Calculated properties

With r2SCAN shifted to the HSE06 gap, we obtain for Ca2SiB2O7 (P-421m, #113) a no(589 nm) of 1.71 and a refractive index n in the crystallographic c direction at λ = 589 nm of 1.72.
Calculations on Ta4W2Ga3C3 (C2/c, #15) with DFT-r2SCAN yield a per-atom electron population of the occupied Ta(5d) states of 3.9, an occupied Ta 5d band center relative to the Fermi level of -3.87 eV, a per-atom electron population of the occupied W(5d) states of 4.9, an occupied W 5d band center relative to the Fermi level of -3.85 eV, a per-atom electron population of the occupied Ga(4s) states of 1.1 and an occupied Ga 4s band center relative to the Fermi level of -7.16 eV.
Calculations on MoRh6Pt2 (C2/m, #12) with DFT-r2SCAN yield a bandwidth of hyperbolic dispersion of 0.00 eV and an average interband dielectric loss factor ε″ over the 800–2500 nm band of 112.
Calculations on Cs2AgCuCl4 (Fddd, #70) with r2SCAN+rVV10 yield a conduction-band effective mass along a of 0.43 m₀, an electron effective mass along the b axis of 0.43 m₀ and an electron effective mass me* along the c direction of 0.48 m₀.
With DFT-r2SCAN, we obtain for Sc6As3P2Te (C2/m, #12) a plasma energy ħω_p of 3.16 eV, a root-mean-square Fermi velocity of 6.46 ×10⁵ m/s, a bulk resistivity × electron mean free path of 32.8 ×10⁻¹⁶ Ω m², a smallest principal plasma frequency of 2.78 eV, a maximum plasma frequency of 3.49 eV and a ρλ product along the best axis of 27.6 ×10⁻¹⁶ Ω m².
Calculations on C17H15BrO (C2) with r2SCAN+rVV10 shifted to the HSE06 gap yield a refractive index at 589 nm normal to the ab plane of 1.73, an index of refraction for b-polarized light (589 nm) of 1.83 and a real part of the refractive index for E ∥ a at 589 nm of 1.86.
Calculations on ordered RhSb0.5As0.5 (Pmc21, #26) with DFT-r2SCAN yield a ΔHf of -0.50 eV atom⁻¹.
Calculations on Sr3MoN4 (Pmn21, #31) with DFT-HSE06 yield a calculated bandgap of 3.19 eV.
With r2SCAN+U+rVV10, we obtain for RbAgCoBr4 (P21/m, #11) an average net Bader charge per Rb atom of 0.86 e, an average net Bader charge per Ag atom of 0.52 e, an average net Bader charge per Co atom of 1.06 e and an average net Bader charge per Br atom of -0.61 e.
With DFT-r2SCAN, we obtain for La3AcH8 (Pm-3m, #221) a mean atomic volume of 15.7 Å^3/atom.
Calculations on Ba2Ag3InSb4 (P-4m2) with r2SCAN+rVV10 yield an average interband dielectric loss factor ε″ over the 800–2500 nm band of 8.8.
With DFT-HSE06, we obtain for TaVO4 (P2/c, #13) a calculated bandgap of 3.02 eV.